| Compound | Case | Functional | Remark | log10 of an upper bound on the high-pressure rate constant in s⁻¹ at 200 °C | log10 of an upper bound on the high-pressure rate constant in s⁻¹ at 300 °C | log10 of an upper bound on the high-pressure rate constant in s⁻¹ at 400 °C |
|---|---|---|---|---|---|---|
| gas-phase reaction In(dmap)3 → In(dmap)2 + dmap | dmap: 1-dimethylamino-2-propoxo | a collision-limit estimate on ωB97M(2)//PBE0-D3(BJ) | not checked against measurements | -17.7 | -10.8 | -5.9 |
| gas-phase reaction W(SiMe3)F5 → WF5 + SiMe3 | - | a collision-limit estimate on PBE0-D3(BJ) | not checked against measurements | -0.3 | 3.2 | 5.7 |
| gas-phase reaction Ge(OiPr)4 → Ge(OiPr)3 + OiPr | - | a collision-limit estimate on ωB97M(2)//PBE0-D3(BJ) | not checked against measurements | -23.1 | -15.4 | -9.9 |
| gas-phase reaction Ti(NMe2)3(OH) → Ti(NMe2)2(OH) + NMe2 | - | a collision-limit estimate on ωB97M-V//PBE0-D3(BJ) | not checked against measurements; unsure, as CCSD(T) disagrees | -13.7 | -7.9 | -3.7 |
| gas-phase reaction SePhCl → SeCl + Ph | - | a collision-limit estimate on CCSD(T)//PBE0-D3(BJ) | not checked against measurements | -15.7 | -9.7 | -5.6 |
| the gas-phase reaction BHI2 → BHI + I | - | a collision-limit estimate on ωB97M(2)//PBE0-D3(BJ) | not checked against measurements | -21.6 | -14.9 | -10.2 |
| gas-phase reaction Fe(acnac)3 → Fe(acnac)2 + acnac | acnac: 4-methylamino-3-penten-2-onato | a collision-limit estimate on r2SCAN-D4//PBE0-D3(BJ) | not checked against measurements; the functionals disagree widely; a ground state's spin is unsure | -0.1 | 4.0 | 6.9 |
| gas-phase reaction AlH3(NMe3) → AlH2(NMe3) + H | - | a collision-limit estimate on PBE0-D3(BJ) | not checked against measurements | -21.4 | -14.6 | -9.9 |
| gas-phase reaction Ni(CO)3(PF3) → Ni(CO)2(PF3) + CO | - | a collision-limit estimate on ωB97M-V//PBE0-D3(BJ) | not checked against measurements; unsure, as CCSD(T) disagrees | 6.8 | 8.9 | 10.3 |
| gas-phase reaction Fe(C2Me2)(CO)4 → Fe(CO)4 + butyne | C2Me2: 2-butyne, butyne: 2-butyne | a collision-limit estimate on ωB97M-V//PBE0-D3(BJ) | not checked against measurements; unsure, as CCSD(T) disagrees; a ground state's spin is unsure | 9.0 | 10.9 | 12.2 |
| the gas-phase reaction V(NtBu)I3 → V(NtBu)I2 + I | - | a collision-limit estimate on PBE0-D3(BJ) | not checked against measurements | -4.4 | -0.5 | 2.3 |
| gas-phase reaction ZrCp2Cl2 → ZrCpCl2 + Cp | - | a collision-limit estimate on r2SCAN-D4//PBE0-D3(BJ) | not checked against measurements | -17.3 | -10.7 | -6.0 |